dehydrated a-SiO2 (strained, exposed Si sites, 1.4 free OH nm⁻²), C atom (bonded to 2 H and 2 C) of intact adsorbed (3-aminopropyl)triethoxysilane, surface coverage 0.69 nm⁻² / PBEsol ΔSCF on r2SCAN+rVV10 geometries (remark: its lab check passed, but had no case like this; one small patch, and a learned potential made the glass; the surface is metastable, as it has a lower form) / core-level C 1s binding energy (from the vacuum level of the adsorbate-free surface, calibrated to one measured line) 291.02 eV
zinc-blende ZnS(110) at one H2S per top Zn, of which 1/3 have split into SH and H, C atom (in C2H8N, which has no bond to the surface; bonded to 3 H and N; one of 2 alike) of reacted HNMe2 (turned into C2H8N (with H from the slab, with no bond to the surface)), surface coverage 0.82 nm⁻² / r2SCAN ΔSCF on r2SCAN+rVV10 geometries (remark: its lab check passed, but had no case like this; the surface is metastable, as it has a lower form; other products may be lower) / core-level C 1s binding energy (from the vacuum level of the adsorbate-free surface, calibrated to one measured line) 291.59 eV
bare Ir(111), C atom (in C5H4; bonded to H and 2 C, and to Ir of the surface; C-C 1.42 to 1.48 Å, C-surface Ir 2.32 Å; one of 2 alike) of the adsorbed product of the step C5H5* → C5H4* + H* (earlier: Cp is adsorbed alone), coverage 0.98 per nm² / r2SCAN ΔSCF on r2SCAN+rVV10 geometries (remark: its lab check passed, but had no case like this; the product may have lower forms) / core-level C 1s binding energy (from the Fermi level, calibrated to one measured line) 284.19 eV
clean Cu2O(111) surface, C atom (in C13H17HfO; bonded to H, 2 C and Hf; one of 8 alike) of reacted Hf(MeCp)2Me(OMe) (split into C13H17HfO (on O) and CH3 (on Cu)), surface coverage 0.81 nm⁻² / r2SCAN ΔSCF on r2SCAN+rVV10 geometries (remark: its lab check passed, but had no case like this; another termination may be more stable; the surface is metastable, as it has a lower form; includes a rearrangement of the slab; other products may be lower) / core-level C 1s binding energy (from the vacuum level of the adsorbate-free surface, calibrated to one measured line) 289.81 eV